{"compound": "chalcopyrite magnesium silicon nitride", "method": "r2SCAN", "powder d [pm/V]": 0.52, "largest d with pump and harmonic polarised alike [pm/V]": 0.71, "Miller ratio [pm/V]": 0.016}
{"compound": "Na2ZnSi2O6", "space_group": "Fdd2", "method": "r2SCAN", "powder d [pm/V]": 0.13, "largest d with pump and harmonic polarised alike [pm/V]": 0.19, "Miller ratio [pm/V]": 0.037}
{"compound": "Pr3Si6N11", "space_group": "P4bm", "method": "r2SCAN", "powder d [pm/V]": 3.83, "largest d with pump and harmonic polarised alike [pm/V]": 4.14, "Miller ratio [pm/V]": 0.054}
{"compound": "InGa2N3", "space_group": "Cmc2_1", "method": "r2SCAN", "powder d [pm/V]": 1.65}
{"compound": "α-cristobalite aluminum orthophosphate", "method": "r2SCAN", "powder d [pm/V]": 0.09, "largest d with pump and harmonic polarised alike [pm/V]": 0.12, "Miller ratio [pm/V]": 0.058}
{"compound": "C5A3 (C5A3)", "method": "r2SCAN", "powder d [pm/V]": 0.08, "largest d with pump and harmonic polarised alike [pm/V]": 0.13, "Miller ratio [pm/V]": 0.011}
{"compound": "beryllium monoxide (BeO)", "space_group": "F-43m", "method": "r2SCAN", "powder d [pm/V]": 0.18, "largest d with pump and harmonic polarised alike [pm/V]": 0.24, "Miller ratio [pm/V]": 0.023}